Calculated properties

| Formula | Symmetry | Method | G0W0 Fermi surface complexity factor for holes | Minimum directional hole effective mass (G₀W₀) [m0] | m_h* (G0W0, heaviest direction) [m0] | Assured Fermi surface complexity factor for holes from G0W0 | Assured hole density-of-states effective mass (G0W0) [m0] |
|---|---|---|---|---|---|---|---|
| NaMgBO3 | C2/c | G0W0 from r2SCAN | 2.0 | 1.04 | 14.44 | 1.8 | 2.19 |